Calculated properties

When an iodine-for-selenium substitution (I(Se)) (3-fold site) in Chevrel-phase Mo3Se4 (substituted fraction x = 1/16) is calculated with PBEsol, the substitution energy E_sub is -0.07 eV. When an indium-for-tin substitution (In(Sn)) (site 1 of 4) in GeS4SeSn4 in Cm, monoclinic (substituted fraction x = 1/12) is calculated with PBEsol (remark: doubtful), the substitution energy E_sub is 0.24 eV.